| Formula | Case | Functional | Remark | EA [eV] |
|---|---|---|---|---|
| MoSSe | 2D sheet | HSEsol | doubtful | 3.50 |